Computed values

| Compound | Space group | Theory | Result |
|---|---|---|---|
| Th2NiC2 | I4/mmm | r2SCAN | density 10.40 g/cm³; energy above competing phases -60 meV/atom; cohesive energy 6.82 eV/atom; states at Fermi level 0.26 per eV per atom |
| La2GaAlO6 | C2/m | DD-r2SCANH with spin-orbit coupling | excess of the least direct gap over the band gap by DD-r2SCANH 0.09 eV |
| ZnIn2At4 | P2_1 | r2SCAN+rVV10 | density 6.69 g/cm³; energy above competing phases 19 meV/atom |
| NaCuSnSe2 | P3m1 | HSE06 | energy of formation -0.6 eV per atom |
| AlHTe | Pnnm | HSE06 | net moment 0.0 μB per atom |
| Cs4Co2Fe2O9 | P-3 | r2SCAN | volume 21 Å³ per atom |
| LiVCl3 | R3c | r2SCAN | energy of formation -1.8 eV per atom |
| CoF3 | P-1 | r2SCAN+U | computed band gap 2.4 eV |
| SrAl2ThO6 | P4/mmm | r2SCAN | volume 11 Å³ per atom |
| BaMg2N2 | P-3m1 | r2SCAN | bulk modulus 92 GPa |
| Cs3CuBr2F3 | P2/m | r2SCAN | energy of formation -2.2 eV per atom |
| CoMnS2 | R3m | r2SCAN | largest atomic moment 4.02 μB; magnetisation 0.00 T; lead of parallel spins over the best other order -235 meV per magnetic atom |